Within optB86b-vdW on r2SCAN geometries, Pd migration by the vacancy mechanism in IrAl [Pm-3m] (on Ir's site, paired with a vacancy of Ir) (remark: not checked against measurements; an upper bound; activation energies built on it missed their lab check) is found to have a 3D migration barrier of 4.40 eV and a peak energy of the highest impurity–vacancy exchange step, measured from the most strongly bound impurity–vacancy pair of 2.75 eV. Mo migration by the interstitial mechanism in HfSiO4 [I41/amd] (path: the lowest for long-range travel along one line, charge +2) was studied in hybrid DFT (HSE06) (remark: not checked against measurements), where its migration barrier E_m equals 1.09 eV and its migration volume (positive if pressure raises the barrier) equals 3.1 Å^3. the Nb adatom on Si-terminated C40 NbSi2(10-12) (ideal cut, lowest-energy termination) was studied in DFT-PBEsol (remark: the same calculation in r2SCAN missed its lab check on pure metals' adatoms; its lowest form is Nb on Si's site plus Si adatom; a lower path may exist; this ideal face wouldn't be stable in equilibrium), where its diffusion barrier E_m along [010] equals 1.43 eV, its diffusion activation energy parallel to [010], including the defect formation energy, for the stoichiometric crystal at 300 °C equals 2.93 eV, its saddle-point energy for hopping along [010], referenced to the unreconstructed defect equals 1.43 eV, its E_m⊥, migration barrier perpendicular to the [010] direction equals 2.45 eV, its activation energy for diffusion perpendicular to [010] (formation + migration), stoichiometric crystal at 300 °C equals 3.95 eV and its transition-state energy relative to the unreconstructed defect for migration perpendicular to [010] equals 2.45 eV. Ru diffusion via vacancies in cubic NiSi₂ [Fm-3m, No. 225] (on Ni's site, paired with a vacancy of Ni) was studied in PBEsol on r2SCAN geometries (remark: not checked against measurements; an upper bound; activation energies built on it missed their lab check), where its 3D migration barrier equals 4.00 eV and its peak energy of the highest impurity–vacancy exchange step, measured from the most strongly bound impurity–vacancy pair equals 4.00 eV. diffusion of the pair of substitutional As and a vacancy on Si sites along the (114)[1-10] symmetric tilt grain boundary in C11b MoSi2 was studied in DFT-PBEsol (remark: not checked against measurements), where its diffusion barrier along [1-10] equals 2.31 eV, its diffusion barrier along [22-1] equals 3.30 eV, its lowest-direction migration energy relative to bulk equals 1.40 eV and its migration barrier in the easiest direction minus the bulk's, plus the segregation energy equals -1.07 eV. Within DFT (r2SCAN), Co diffusion via vacancies in cubic OsAl [Pm-3m, No. 221] (on Al's site, paired with a vacancy of Al) (remark: not checked against measurements; an upper bound; activation energies built on it missed their lab check) is found to have a 3D migration barrier of 4.03 eV and a peak energy of the highest impurity–vacancy exchange step, measured from the most strongly bound impurity–vacancy pair of 1.93 eV. Mnᵢ diffusion in hexagonal TaN [P-62m, No. 189] was studied in PBEsol on r2SCAN geometries (remark: not checked against measurements; a lower path may be missing), where its diffusion barrier along [001] equals 1.13 eV and its upper limit on the migration energy for diffusion in all three dimensions equals 1.63 eV. Within optB86b-vdW on r2SCAN geometries, Rh migration by the vacancy mechanism in HfN [Fm-3m] (on N's site, paired with a vacancy of N) (remark: not checked against measurements; activation energies built on it missed their lab check) is found to have a 3D migration barrier of 3.32 eV and a peak energy of the highest impurity–vacancy exchange step, measured from the most strongly bound impurity–vacancy pair of 2.54 eV. Ga diffusion via vacancies in cubic RuTi [Pm-3m, No. 221] (on Ti's site, paired with a vacancy of Ti) was studied in RPBE on r2SCAN geometries (remark: not checked against measurements; an upper bound; activation energies built on it missed their lab check), where its 3D migration barrier equals 2.47 eV and its peak energy of the highest impurity–vacancy exchange step, measured from the most strongly bound impurity–vacancy pair equals 1.78 eV. Within RPBE on r2SCAN geometries, Pd migration by the interstitial mechanism in ZrSi2 [Cmcm] (axes c < a < b) (remark: not checked against measurements) is found to have a migration energy in the (010) plane of 2.29 eV, an upper limit on the migration energy for diffusion in all three dimensions of 4.74 eV and a formation energy of the highest transition state for Pd migration, referenced to bulk Pd of 2.22 eV. Within DFT (r2SCAN), diffusion of the pair of substitutional S and a vacancy on Si sites along the Σ3 (112)[1-10] symmetric tilt grain boundary in fluorite CoSi2 (remark: not checked against measurements) is found to have a diffusion barrier along [1-10] of 1.58 eV, a diffusion barrier along [11-1] of 2.42 eV, a lowest-direction migration energy relative to bulk of -0.50 eV and a migration barrier in the easiest direction minus the bulk's, plus the segregation energy of -1.40 eV. Vanadium diffusion via vacancies in orthorhombic MoN [Pnma, No. 62] (on Mo's site, paired with a vacancy of Mo, axes b < c < a) was studied in RPBE on r2SCAN geometries (remark: not checked against measurements; the perfect host can distort, which makes this less sure; activation energies built on it missed their lab check), where its diffusion barrier along [010] equals 2.24 eV, its upper estimate of the hopping barrier for two-dimensional migration within the (100) plane equals 2.41 eV, its upper limit on the migration energy for diffusion in all three dimensions equals 2.84 eV and its peak energy of the highest impurity–vacancy exchange step, measured from the most strongly bound impurity–vacancy pair equals 2.11 eV. Ca migration by the vacancy mechanism in IrO2 [P42/mnm] (on Ir's site, paired with a vacancy of Ir) was studied in RPBE on r2SCAN geometries (remark: not checked against measurements; a structure wasn't relaxed in its final electronic state; activation energies built on it missed their lab check), where its 3D migration barrier equals 4.20 eV and its peak energy of the highest impurity–vacancy exchange step, measured from the most strongly bound impurity–vacancy pair equals 1.96 eV. Ca diffusion via vacancies in cubic ScAl [Pm-3m, No. 221] (on Sc's site, paired with a vacancy of Sc) was studied in PBEsol on r2SCAN geometries (remark: not checked against measurements; the whole cell distorts, so it may depend on the cell's size; an upper bound; activation energies built on it missed their lab check), where its 3D migration barrier equals 1.78 eV and its peak energy of the highest impurity–vacancy exchange step, measured from the most strongly bound impurity–vacancy pair equals 1.32 eV. Within PBEsol on r2SCAN geometries, Cd diffusion via vacancies in hexagonal V₂AlC [P6₃/mmc, No. 194] (on Al's site, paired with a vacancy of Al) (remark: not checked against measurements; activation energies built on it missed their lab check) is found to have a migration energy in the (001) plane of 0.78 eV and a peak energy of the highest impurity–vacancy exchange step, measured from the most strongly bound impurity–vacancy pair of 0.65 eV. Sc diffusion via vacancies in hexagonal HfB₂ [P6/mmm, No. 191] (on Hf's site, paired with a vacancy of Hf) was studied in optB86b-vdW on r2SCAN geometries (remark: not checked against measurements; activation energies built on it missed their lab check), where its migration energy in the (001) plane equals 6.35 eV, its upper limit on the migration energy for diffusion in all three dimensions equals 8.89 eV and its peak energy of the highest impurity–vacancy exchange step, measured from the most strongly bound impurity–vacancy pair equals 5.20 eV. La diffusion via vacancies in hexagonal MoC [P-6m2, No. 187] (on Mo's site, paired with a vacancy of Mo) was studied in optB86b-vdW on r2SCAN geometries (remark: not checked against measurements; activation energies built on it missed their lab check), where its 3D migration barrier equals 4.46 eV and its peak energy of the highest impurity–vacancy exchange step, measured from the most strongly bound impurity–vacancy pair equals 0.62 eV. La migration by the interstitial mechanism in Ta4N5 [I4/m] was studied in PBEsol on r2SCAN geometries (remark: not checked against measurements; a lower path may be missing), where its diffusion barrier along [001] equals 5.37 eV, its upper limit on the migration energy for diffusion in all three dimensions equals 5.37 eV and its formation energy of the highest transition state for La migration, referenced to bulk La equals 7.89 eV. Sc diffusion via vacancies in hexagonal Os [P6₃/mmc, No. 194] (on Os's site, paired with a vacancy of Os) was studied in optB86b-vdW on r2SCAN geometries (remark: not checked against measurements), where its migration energy in the (001) plane equals 3.01 eV, its upper limit on the migration energy for diffusion in all three dimensions equals 3.10 eV, its peak energy of the highest impurity–vacancy exchange step, measured from the most strongly bound impurity–vacancy pair equals 1.11 eV and its E_b(solute–vacancy), with E_b > 0 for attraction equals 0.34 eV. Vacancy-mediated Al diffusion on the Sc sublattice in C-type Sc₂O₃ (path: the lowest for long-range travel, charge -3) was studied in hybrid DFT (HSE06) (remark: the pair may not be bound; not checked against measurements), where its migration barrier E_m equals 2.15 eV. the W vacancy on Si/W-terminated C11b WSi2(110) (ideal cut) was studied in DFT (r2SCAN) (remark: this method missed its lab check on pure metals' adatoms; this ideal face wouldn't be stable in equilibrium), where its diffusion barrier E_m along [-110] equals 1.97 eV. Within DFT (r2SCAN), diffusion of the interstitial N along the coincidence interface of Al3Sc(111) with Si-terminated 3C-SiC(111) (matched at 4:13 surface cells, rotated by 13.9°, SiC strained by 4.1% and 4.1%) (remark: this method missed its lab check; an idealized interface) is found to have a diffusion barrier along [10-1] of 2.48 eV, a diffusion barrier along [-12-1] of 2.48 eV, a lowest-direction migration energy relative to bulk of 1.41 eV and a migration barrier in the easiest direction minus the bulk's, plus the segregation energy of -0.45 eV. Hf diffusion via vacancies in orthorhombic Mo₂C [Pbcn, No. 60] (on Mo's site, paired with a vacancy of Mo, axes a < c < b) was studied in RPBE on r2SCAN geometries (remark: not checked against measurements; activation energies built on it missed their lab check), where its migration energy in the (010) plane equals 2.61 eV, its upper limit on the migration energy for diffusion in all three dimensions equals 2.79 eV and its peak energy of the highest impurity–vacancy exchange step, measured from the most strongly bound impurity–vacancy pair equals 1.80 eV. Ir diffusion via vacancies in hexagonal NbN [P-6m2, No. 187] (on Nb's site, paired with a vacancy of Nb) was studied in DFT (r2SCAN) (remark: not checked against measurements; activation energies built on it missed their lab check), where its migration energy in the (001) plane equals 3.32 eV, its upper limit on the migration energy for diffusion in all three dimensions equals 4.21 eV and its peak energy of the highest impurity–vacancy exchange step, measured from the most strongly bound impurity–vacancy pair equals 3.32 eV. Fe diffusion via vacancies in hexagonal Ti₂AlC [P6₃/mmc, No. 194] (on Al's site, paired with a vacancy of Al) was studied in DFT (r2SCAN) (remark: not checked against measurements; activation energies built on it missed their lab check), where its migration energy in the (001) plane equals 0.83 eV and its peak energy of the highest impurity–vacancy exchange step, measured from the most strongly bound impurity–vacancy pair equals 0.43 eV. Within optB86b-vdW on r2SCAN geometries, Pdᵢ diffusion in hexagonal ZrB₂ [P6/mmm, No. 191] (remark: not checked against measurements) is found to have a migration energy in the (001) plane of 3.28 eV, an upper limit on the migration energy for diffusion in all three dimensions of 3.44 eV, an E_int − E_min, with E_int for the true interstitial and E_min for the lowest-energy form, on a host site of 2.93 eV and an interstitial migration energy E_m along a path that never takes a substitutional site of 0.35 eV. Within DFT (r2SCAN), diffusion of the Si self-interstitial along the coincidence interface of B20 CoSi(001) with N-terminated TiN(111) (matched at 6:15 surface cells, rotated by 0°, TiN strained by 1.5% and -2.4%) (remark: this method missed its lab check; an idealized interface; the defect's lowest form includes an antisite, and might come apart; a path might leave an antisite behind; the host has moments that may be an artifact; not relaxed in its magnetic state; r2SCAN probably overstates its magnetism; the interface was relaxed in a higher electronic state) is found to have a diffusion barrier along [010] of 2.35 eV, a lowest-direction migration energy relative to bulk of 0.74 eV and a migration barrier in the easiest direction minus the bulk's, plus the segregation energy of -5.24 eV. In diffusion via vacancies in cubic TiN [Fm-3m, No. 225] (on N's site, paired with a vacancy of N) was studied in DFT (r2SCAN) (remark: not checked against measurements; an upper bound; activation energies built on it missed their lab check), where its 3D migration barrier equals 3.26 eV and its peak energy of the highest impurity–vacancy exchange step, measured from the most strongly bound impurity–vacancy pair equals 1.52 eV. Within optB86b-vdW on r2SCAN geometries, Mgᵢ diffusion in cubic ZrC [Fm-3m, No. 225] (remark: not checked against measurements) is found to have a 3D migration barrier of 1.48 eV and a formation energy of the highest transition state for Mg migration, referenced to bulk Mg of 8.34 eV. Ca migration by the interstitial mechanism in rhombohedral LaAlO3 [R-3c] (path: the lowest for long-range travel along one line, charge +2) was studied in hybrid DFT (HSE06) (remark: an unconfirmed saddle; not checked against measurements), where its migration barrier E_m equals 1.40 eV. Within DFT (r2SCAN), Inᵢ diffusion in cubic WN [Pm-3m, No. 221] (remark: not checked against measurements) is found to have a 3D migration barrier of 5.66 eV and a formation energy of the highest transition state for In migration, referenced to bulk In of 10.06 eV. Reᵢ diffusion in cubic TaC [Fm-3m, No. 225] was studied in RPBE on r2SCAN geometries (remark: not checked against measurements), where its 3D migration barrier equals 1.00 eV and its formation energy of the highest transition state for Re migration, referenced to bulk Re equals 11.23 eV.